Calculated properties

PET-MAD-S 1.6 (machine-learned potential) gives Au2TiHf (space group P4mm) a formation enthalpy of -0.5 eV per atom.

DFT-PBEsol gives Na3K3H4F2 (space group Cm) a formation enthalpy of -1.0 eV per atom.

DFT-r2SCAN gives Zn7MgS4Se4 (space group P3m1) a formation enthalpy of -1.0 eV per atom.

DFT-HSE06 predicts that AlZr5 (space group Cmmm) has a formation enthalpy of -0.2 eV per atom.